First-principles data

GFN1-xTB (tight binding) run on W2MoS4Se2 (space group P-6m2) (remark: doubtful: it relaxed to a cell whose proportions differ from the given one's by over 8%) finished: mean atomic volume = 18.1 Å^3/atom
GGA-PBEsol run on PbZnTe₂ (space group P3m1) (remark: without LO-TO splitting) finished: highest Γ-point phonon frequency = 185 cm^-1
PET-MAD-S 1.6 (machine-learned potential) run on Hf₂Ta₃Sb₄ (space group Cm) finished: ΔHf = -0.28 eV/atom
SCAN+rVV10 run on NbWMo₂Co₁₂ (space group P6̄m2) finished: net spin moment = 0.35 μB per atom
r²SCAN run on RaCr₂Bi₂ (space group I4/mmm), (110) in-plane biaxial strain of +2% finished: net spin moment = 0.00 μB per atom
SevenNet-l3i5 (machine-learned potential) run on Zr2CdAl (space group P4/mmm), on the lattice of Zr2ZnAl (remark: doubtful: it relaxed to a cell whose proportions differ from the given one's by over 8%) finished: Voigt–Reuss–Hill shear modulus = 27.75 GPa, E_VRH = 78.51 GPa, elastic stiffness constant C11 = 167.7 GPa, elastic stiffness constant C12 = 142.3 GPa, elastic stiffness constant C13 = 166.6 GPa, elastic stiffness constant C33 = 188.5 GPa
GGA-PBEsol run on NbMoS₄, 2D sheet, biaxial strain ε∥ = +4% finished: D(E) averaged from about 0.2 eV below to about 0.2 eV above EF = 0.447 states/eV per atom, strain energy = 43.30 meV/atom, average in-plane stress (tensile positive) = 5.448 N/m
r²SCAN run on Ba₂Al₂O₅ (space group P4/mmm), at 20 GPa finished: elastic stiffness constant C33 = 358.4 GPa, elastic stiffness constant C44 = 118.6 GPa, Poisson's ratio νH in the Hill approximation = 0.288, aggregate compressional wave velocity VP = 7.624 km s⁻¹, transverse acoustic velocity vT in polycrystalline form = 4.161 km s⁻¹, Debye temperature from elastic wave velocities = 604.9 K
HSE06+D3(BJ) run on ordered Hf₀.₅Zr₀.₅S₁.₅Se₀.₅ (space group Cm) (remark: doubtful: it includes the strain energy of another functional's geometry) finished: ΔHf = -1.77 eV/atom
r²SCAN run on HfTiO4 (space group Pm), on the lattice of HfZrO4 (remark: doubtful) finished: mh* (harmonic average over directions) = 1.285 m_e
BEEF-vdW run on ZrPt₂Se₄Te₂ (space group Cm) finished: mean atomic volume = 26.6 Å^3/atom
TASK run on NaAg2AlF6 (space group Fm-3m) (remark: doubtful) finished: mh* (harmonic average over directions) = 3.797 m_e
PET-OMat-S (machine-learned potential) run on Cd₂PtSn (space group Cmc2₁), uniaxial [001] strain of +0.5% finished: mean atomic volume = 21.6 Å^3/atom
EAM (force field) run on Mo3Pt5 (space group Pmm2) finished: Voigt–Reuss–Hill shear modulus = 37.27 GPa, E_VRH = 105.5 GPa, Poisson's ratio νH in the Hill approximation = 0.416, aggregate compressional wave velocity VP = 3.895 km s⁻¹, transverse acoustic velocity vT in polycrystalline form = 1.478 km s⁻¹, Debye temperature from elastic wave velocities = 200.8 K
HLE17 run on In2Ge2Te7 (space group C2/m) finished: calculated energy band gap = 0.00 eV
r²SCAN run on ordered GaP₀.₅Sb₀.₅ (space group P3m1) finished: mean atomic volume = 24.4 Å^3/atom